Simulation summary

4H-SiC (space group P63mc), Ga on Si's site next to interstitial O, 4H polytype, charge +1, Cs symmetry, local vibrational mode: the highest of 3, mainly a stretch of C-O by HSE06 at r2SCAN's lattice -> harmonic wavenumber 1419 cm-1
H-terminated Si(111) (one H per surface Si atom), band of the bend of SiH bonded to three Si (2 modes per cell) at the reacting site before the step Si-H* + HfCl4 → Si-HfCl3* + HCl, simulation cell of 1.2 nm² by r2SCAN+rVV10 -> harmonic wavenumber (intensity-weighted mean) 629 cm-1, harmonic wavenumber with D in place of H 469 cm-1
α-cristobalite SiO2(101) with 4.9 NH2 per nm², band of the antisymmetric N-H stretch of NH2 bonded to Hf and Si (one mode per cell) at the reacting site after the step N-H* + HfCl4 → N-HfCl3* + HCl, 1.6 nm² cell by r2SCAN+rVV10 (remark: such values missed their lab check in r2SCAN+rVV10; one of several forms of this termination; the product may have lower forms) -> harmonic wavenumber 3478 cm-1, anharmonic wavenumber (Morse estimate) 3322 cm-1, harmonic wavenumber with D in place of H 2553 cm-1
β-Si$_3$N$_4$(0001) (NH$_2$: 6.0 nm⁻², NH: 6.0 nm⁻²), band of the N-H stretch of weakly hydrogen-bonded NH bonded to two Si (one mode per cell) at the reacting site before the step N-H* + SiMe2(NMe2)2 → N-SiMe2(NMe2)* + HNMe2, simulation cell of 1.5 nm² by PBEsol (remark: such values missed their lab check in r2SCAN+rVV10) -> harmonic wavenumber 3162 cm-1